Simulation summary

According to DFT (LDA), SrBeSbH [P3m1] (+1.5% uniaxial strain along [0001]) has a lowest zone-center optical phonon frequency (negative if imaginary) of 127.4 cm-1.
At the DFT-PBEsol level, TiNb5In2 [I4/mmm] shows a D(E) averaged from about 0.2 eV below to about 0.2 eV above EF of 0.672 states/eV per atom, a Voigt–Reuss–Hill shear modulus of 60.78 GPa, a Young's modulus (Voigt–Reuss–Hill average) of 160.6 GPa, a C11 of 256.5 GPa, a C12 of 86.93 GPa and a C13 of 120.0 GPa.
At the DFT-HSE06 level, rhombohedral MgAl2HfO6 [R3] shows a theoretical density of 6.044 g cm⁻³, an average nearest-neighbour interatomic distance of 1.903 angstrom, an a-axis lattice constant of 5.030 angstrom, a length of lattice vector c of 13.27 angstrom and a ⟨d⟩ from the Al site to its 6 NNs of 1.928 angstrom.
According to MS-PBEl, rhombohedral K2TlAsCl6 [R3] has a calculated minimum direct band gap of 2.685 eV.